First-principles data

## amorphous HfO2 with 6.7 F per nm², surface F atom (bonded to Hf; level with the surface's top heavy atom)
r2SCAN+rVV10 results
remark: one small patch, and a learned potential made the glass; the surface is metastable, as it has a lower form
F–Hf bond length: 1.89 Å

## hafnon (HfO4Si), complex of a substitutional F impurity at the O site and a vacant O site (F(O)–Va(O)), charge -2, Cs symmetry
PBEsol at r2SCAN's lattice results
defect bond length d_F-Hf (shortest): 2.082 Å

## HfZrO4 [Pc], F on O's site, polar orthorhombic phase, Hf and Zr in alternate (001) planes, charge +1, at a 3-fold site of O, C1 symmetry
RPBE at r2SCAN's lattice results
defect bond length d_F-Hf (shortest): 2.145 Å